Crystal	Space group	Method	Result
FeZn₃	Pm-3m, #221	r2SCAN	frozen-geometry energy gain of ferromagnetic over antiparallel order 44.8 meV per magnetic atom; change in E_AFM − EFM per 1% volume expansion -6.66 meV per magnetic atom; relative volume excess of the ferromagnetic state over the antiparallel spin state -1.70 %; ratio of local moment magnitudes in the ferromagnetic state to those in the antiferromagnetic state 1.00
BiCrO3	R3c	r2SCAN+U	frozen-geometry energy gain of ferromagnetic over antiparallel order -20.8 meV per magnetic atom; change in E_AFM − EFM per 1% volume expansion 1.70 meV per magnetic atom; relative volume excess of the ferromagnetic state over the antiparallel spin state 0.33 %; ratio of local moment magnitudes in the ferromagnetic state to those in the antiferromagnetic state 1.01; percentage loss of antiferromagnetic stabilisation energy (vs FM) under 1% tensile volumetric strain 8.2 %; AFM stabilization energy relative to FM order at identical geometry 21 meV per magnetic atom
Fe2RhSi	F-43m	r2SCAN	frozen-geometry energy gain of ferromagnetic over antiparallel order 170.3 meV per magnetic atom; change in E_AFM − EFM per 1% volume expansion -4.34 meV per magnetic atom; relative volume excess of the ferromagnetic state over the antiparallel spin state -1.30 %; ratio of local moment magnitudes in the ferromagnetic state to those in the antiferromagnetic state 1.00
cubic perovskite TlNiF₃	-	r2SCAN+U	frozen-geometry energy gain of ferromagnetic over antiparallel order -60.1 meV per magnetic atom; change in E_AFM − EFM per 1% volume expansion 1.95 meV per magnetic atom; relative volume excess of the ferromagnetic state over the antiparallel spin state 0.50 %; ratio of local moment magnitudes in the ferromagnetic state to those in the antiferromagnetic state 1.02; percentage loss of antiferromagnetic stabilisation energy (vs FM) under 1% tensile volumetric strain 3.3 %; AFM stabilization energy relative to FM order at identical geometry 60 meV per magnetic atom
iron phosphate	I-4, #82	r2SCAN	frozen-geometry energy gain of ferromagnetic over antiparallel order -23.5 meV per magnetic atom; change in E_AFM − EFM per 1% volume expansion -0.42 meV per magnetic atom; ratio of local moment magnitudes in the ferromagnetic state to those in the antiferromagnetic state 1.00
MoF3	R-3c	r2SCAN+U	frozen-geometry energy gain of ferromagnetic over antiparallel order -14.1 meV per magnetic atom; change in E_AFM − EFM per 1% volume expansion -1.32 meV per magnetic atom; relative volume excess of the ferromagnetic state over the antiparallel spin state -1.60 %; ratio of local moment magnitudes in the ferromagnetic state to those in the antiferromagnetic state 1.02; percentage loss of antiferromagnetic stabilisation energy (vs FM) under 1% tensile volumetric strain -9.4 %; AFM stabilization energy relative to FM order at identical geometry 14 meV per magnetic atom
Rb₄ZnFe₂GeS₈	P2, #3	r2SCAN	frozen-geometry energy gain of ferromagnetic over antiparallel order -608.8 meV per magnetic atom; change in E_AFM − EFM per 1% volume expansion 7.73 meV per magnetic atom; relative volume excess of the ferromagnetic state over the antiparallel spin state 3.02 %; ratio of local moment magnitudes in the ferromagnetic state to those in the antiferromagnetic state 1.08
CsPdCl₃	P6₃/mmc, #194	r2SCAN+rVV10	frozen-geometry energy gain of ferromagnetic over antiparallel order -37.9 meV per magnetic atom; change in E_AFM − EFM per 1% volume expansion 2.83 meV per magnetic atom; relative volume excess of the ferromagnetic state over the antiparallel spin state 1.45 %; ratio of local moment magnitudes in the ferromagnetic state to those in the antiferromagnetic state 1.04; percentage loss of antiferromagnetic stabilisation energy (vs FM) under 1% tensile volumetric strain 7.5 %; AFM stabilization energy relative to FM order at identical geometry 38 meV per magnetic atom